First-principles data

Crystal, System, Method, Remark, Result
"hydroxylated α-cristobalite SiO₂(101) (single silanols, 4.9 OH/nm²)", "band of the Si-O stretch of OH bonded to Si (mixed with the bend of OH bonded to Si; motion of the slab's own bonds; the lower in wavenumber of 2 such; one mode per cell) at the reacting site before the step Zr-O-H* + HfCl4 → Zr-O-HfCl3* + HCl (earlier: ZrCl4 binds at O-H and loses Cl as HCl, then H2O replaces the grafted group's Cl with OH, releasing HCl (three times)), 1.6 nm² supercell", r2SCAN+rVV10, not checked against measurements, infrared band strength per cell for out-of-plane polarisation 0.6 km/mol
otherwise H-passivated (110) surface of Si, "band of the Si-H stretch of SiH bonded to three Si (3 modes per cell) beside the reacting site before the step SiHCl3(g) → SiCl3* + H* (at two bonded surface atoms (bare Si and bare Si)), 1.3 nm² supercell", GGA-PBEsol, "not checked against measurements; rough, from few k-points", in-plane infrared intensity I_x + I_y per cell 210 km/mol
"a-Si₃N₄ surface model with NH₂ and NH terminations (areal densities of 4.3 and 4.3 nm⁻², respectively)", "band of the scissor of NH2 bonded to Si (mixed with the scissor of NH2 bonded to Hf and Si; 3 modes per cell) at the reacting site after the step N-H* + HfCl4 → N-HfCl3* + HCl, 1.2 nm² supercell", GGA-PBEsol, "not checked against measurements; one small patch, and a learned potential made the glass; the product may have lower forms; rough, from few k-points", in-plane infrared intensity I_x + I_y per cell 51 km/mol
a-InGaZnO₄ surface at a coverage of 6.9 OH/nm², "band of the rock of CH3 bonded to C (the 2nd highest in wavenumber of 3 such; one mode per cell) at the reacting site after the step O-AlMe(OiPr)* + H2O → O-Al(OH)(OiPr)* + CH4 (earlier: AlMe2(OiPr) monomer binds at O-H and loses Me as CH4), 1.2 nm² supercell", GGA-PBEsol, "not checked against measurements; one small patch, and a learned potential made the glass; the product may have lower forms", infrared band strength per cell for out-of-plane polarisation 27 km/mol